Formula & Symmetry & System & Theory & Remark & Net magnetic moment [μB per atom] \\
\hline
Co5Ru3 & Cmmm, #65 & - & PBEsol & - & 0.5 \\
Ni2CoSi2 & I4/mmm, #139 & with the lattice vectors of WNi2Si2 & rSCAN & - & 0.4 \\
Pd5V & Cmmm, #65 & (100) plane strained biaxially by -0.8% & SOGGA & - & 0.1 \\
Ti5Co4Nb & P4/mmm, #123 & - & PBEsol+SOC & doubtful & 0.0 \\
CuFeNiCo & Pmm2, #25 & - & r2SCAN & - & 1.3 \\
RhCs2Cl5 & P4/mmm, #123 & - & revTPSS & - & 0.0 \\
MoCdF6 & R-3, #148 & with the lattice vectors of ZnMoF6 & PBEsol & - & 0.2 \\
Al2Ni3Mn & P4/mmm, #123 & - & OFR2 & - & 0.7 \\
NiPbF6 & R-3 & - & LDA+U & - & 0.2 \\
UIn3 & Pm-3m & - & HSE06 & - & 0.0 \\
Al3CoTi2 & Cmmm, #65 & - & r2SCAN & - & 0.3 \\
vanadium dioxide & Pnnm, #58 & with the lattice vectors of MnO2 & r2SCAN & doubtful & 0.3 \\
MgVO3 & R-3 & spins alternating (10-10) planes & HSE06 & - & 0.0 \\
SnVF5 & Immm & spins ferromagnetic & GAM & - & 0.3 \\
SnCoTl2Te4 & I-42m, #121 & - & HSE06 & - & 0.0 \\
Co5Hf & Cmmm, #65 & - & HSE06 & - & 1.2 \\
HoAs2O4Cl & P4/mmm, #123 & - & LDA+U+SOC & - & 0.5 \\
ZnMnF4 & Pnc2, #30 & - & r²SCAN+rVV10 & not the ground state & 0.8 \\
Co7Nb2 & C2/m, #12 & - & r2SCAN & doubtful & 1.1 \\
CrCoY2O6 & R-3, #148 & - & r²SCAN-L & - & 0.3 \\
Au2Cr & I4/mmm, #139 & uniaxially strained by +2.4% along [001], zero transverse strain & PBEsol & - & 0.0 \\
Mg2VO3 & Immm & -1% uniaxial strain along [010] & PBEsol & - & 0.0 \\
Mo2VS4Te2 & P3m1, #156 & with the lattice vectors of WMo2S4Te2 & LDA & - & 0.1 \\
NpRh2Ge2 & I4/mmm & +4.5% uniaxial strain along [001] & LDA & - & 0.8 \\
Fe2WCSn & P4/mmm & +1% biaxial strain in the (001) plane & BLYP & - & 0.7 \\
La2CrCu3P4 & P-4m2 & on the lattice of La2CrIr3P4 & LDA+SOC & - & 0.4 \\
ScBi3Ru2O9 & C2/m & - & LDA & - & 0.1 \\
PdMnFe2 & Fm-3m, #225 & under 20 GPa & PBEsol & doubtful & 1.7 \\
Mn2CrBr6 & C2/m, #12 & - & HSE06 & - & 1.6 \\
ReCu4Te3Se & Cm, #8 & with the lattice vectors of Cu4MnTe3Se & HSE06 & - & 0.3 \\
In3Co3Pd2 & P-62m, #189 & with the lattice vectors of Pd2Au3In3 & rev-vdW-DF2 & - & 0.6 \\
GaMn2VO6 & R3, #146 & (0001) plane strained biaxially by +1.6% & LDA & - & 1.0 \\